Computed values

We ran GGA-PBEsol on Sn substituting for Fe in L10 NiFe (P4/mmm) (1 in 16) and found that its cell parameter a is 2.492 angstrom, its unit-cell parameter c is 3.552 angstrom, its ⟨d⟩ from the doped site to its 12 NNs is 2.575 angstrom and its ΔV/V (per-atom volumes) is 2.400 %.